α-PbF2 (010) surface, slab thickness = 7.8 Å by PET-MAD-S 1.6 (machine-learned potential) -> E_surf 0.34 J m⁻²
HfPdSi in Pnma, (010) surface, 5.8 Å film by DFT (PBE) -> E_surf 2.23 J m⁻²
orthorhombic TiNiSi2 (100) surface in Pmn21, slab thickness = 9.5 Å by revPBE (remark: doubtful: it includes the strain energy of another functional's geometry) -> E_surf 1.17 J m⁻²
rhombohedral LiMoC2 (11-20) surface in R-3m, slab thickness = 6.1 Å by PET-OMat-S (machine-learned potential) -> E_surf 0.99 J m⁻²
wolframite-type MgWO4 (001) surface in P2/c, slab thickness = 9.9 Å by PET-MAD-S 1.6 (machine-learned potential) -> E_surf 1.16 J m⁻²
NbNiSi in F-43m, (110) surface, 7.9 Å film by MACE-MPA-0 (machine-learned potential) -> E_surf 2.05 J m⁻²
rhombohedral NaScSTe (11-20) surface in R3m, slab thickness = 6.0 Å by BLYP -> E_surf 0.44 J m⁻²
cubic Sc2PtZn (110) surface in Fm-3m, slab thickness = 4.6 Å by DFT (PBE) (remark: doubtful: it includes the strain energy of another functional's geometry) -> E_surf 1.16 J m⁻²
orthorhombic TiGeSi (010) surface in Imm2, slab thickness = 8.7 Å by DFT (PBE) -> E_surf 1.49 J m⁻²
tetragonal LuBa2Cu3O6 (101) surface in P4/mmm, slab thickness = 7.2 Å by SevenNet-0 (machine-learned potential) -> E_surf 0.69 J m⁻²
hexagonal CoCuSn (11-20) surface in P63/mmc, slab thickness = 8.5 Å by DFT (PBEsol) -> E_surf 1.09 J m⁻²
tetragonal In3P2As (100) surface in I-4m2, slab thickness = 8.5 Å by LAK (remark: doubtful: it includes the strain energy of another functional's geometry) -> E_surf 0.67 J m⁻²